First-principles data

Task: estimate the DFT-LDA result for the (110) RuCoGa2 surface (space group Fm-3m) (8.3 Å thick film).
Answer: surface energy 2.1 J/m²